Computed values

A (0001) slab of Li₅In₄ (≈9-Å-thick layer, film plane {111} in the underlying cubic frame, outermost Li exchanged for Na) was studied in PBEsol, where its WF equals 2.28 eV.
A (0001) slab of Zn (roughly 7 angstroms thick) was studied in PBE, where its WF equals 4.24 eV.
Within rev-vdW-DF2, a 2D form of Ge₂BiSb₃Te₈ in No. 8 (1L) is found to have a cleavage energy of 0.34 J/m^2.
Within optB88-vdW, W₄GeSi₇ in No. 38 is found to have a mean density of states in a window of roughly ±0.4 eV centred on EF of 0.149 states/eV per atom.
Within r2SCAN, alpha-cristobalite GeO₂ in No. 92 is found to have a mass per unit volume of 3.935 g cm⁻³, a mean nearest-neighbour distance of 1.745 angstrom, an a-axis lattice constant of 4.983 angstrom, a lattice parameter c of 7.113 angstrom and an average distance from Ge to its 4 nearest neighbors of 1.745 angstrom. Measurements on it find a = 4.99, c = 7.06 Å (α-cristobalite type). Measurements on GeO2 (rutile, P42/mnm) find a density of 6.28 g/cm³ (298 K).
Within PET-MAD-S 1.6 (machine-learned potential), a (112̄0)-oriented surface of TiTaCN in No. 160 (9.2 Å thick film) is found to have a specific surface energy of 3.30 J/m^2.
A (112̄0)-oriented surface of AgInSTe in No. 160 (5.9 Å thick film) was studied in PBEsol, where its WF equals 4.76 eV.
Within RPBE, a neutral Fe vacancy in KFeSe2 in C2/c (32-atom cell) is found to have a net spin magnetic moment per cell of 2 μ_B and a largest on-site spin moment of 3.179 μ_B.
A (112̄0)-oriented surface of Al₂PSb in No. 160 (8.2 Å thick film) was studied in rSCAN (remark: doubtful: it includes the strain energy of another functional's geometry), where its specific surface energy equals 0.64 J/m^2.
SrSO₃ in No. 11 was studied in HSE06@PBE, where its computed band gap equals 5.89 eV.
Within PET-OMat-S (machine-learned potential), a (112̄0)-oriented surface of MoP in No. 187 (11.2 Å thick film) is found to have a specific surface energy of 2.28 J/m^2.
Within MS2, a (112̄0)-oriented surface of InAlAs₂ in No. 156 (8.3 Å thick film) is found to have an E_vac − E_VBM of 5.44 eV.
The (010) surface of TaNbAsP in Imm2 (3.4 Å film) was studied in LDA (remark: doubtful: it includes the strain energy of another functional's geometry), where its specific surface energy equals 2.23 J/m^2.
Within MACE-MPA-0 (machine-learned potential), a (1 0 1)-oriented surface of Bi₂O₂Se in No. 139 (3.7 Å thick film) is found to have a specific surface energy of 0.33 J/m^2.
A (1 0 0)-oriented surface of Mg₃SSeTe in No. 44 (10.7 Å thick film) was studied in PBEsol, where its specific surface energy equals 0.46 J/m^2.
Within LAK, Mo is found to have a mean density of states in a window of roughly ±0.4 eV centred on EF of 0.570 states/eV per atom.
The (100) surface of CsNa2BO3 in Pmmn (8.8 Å film) was studied in PBE, where its electron affinity (EA) equals 2.30 eV.
Within r2SCAN, a (1 1 0)-oriented surface of InSb (7.0 Å thick film) is found to have an E_vac − E_VBM of 4.81 eV. When it is measured, the ionisation energy is 4.77 eV (single crystal, (110) face, photoelectric threshold).
The (010) surface of ScIn2AlN4 in Cm (8.5 Å film) was studied in HSE06, where its electron affinity (EA) equals 3.28 eV.
A sheet of Sn2S3Se in Cm (4 layers) was studied in r²SCAN+D3(BJ)-ATM (remark: doubtful), where its E_vac − E_VBM equals 6.18 eV.
Within EAM (force field), Cu₅NiAl₂ in No. 224 is found to have a bulk modulus of 115 GPa.
The (010) surface of InGaAs2 in Cm (10.5 Å film) was studied in PBE, where its mean nearest-neighbour distance equals 2.534 angstrom, its z_max − z_min of the slab's atomic positions equals 9.082 angstrom and its minimum distance between any two atoms equals 2.466 angstrom.
Within PBEsol, NbWMo₂S₈ in No. 1 (remark: doubtful) is found to have a mean density of states in a window of roughly ±0.4 eV centred on EF of 0.243 states/eV per atom.
TiCoNiSi₆ in No. 156 was studied in PBEsol, where its a-axis lattice constant equals 3.667 angstrom and its lattice parameter c equals 10.76 angstrom.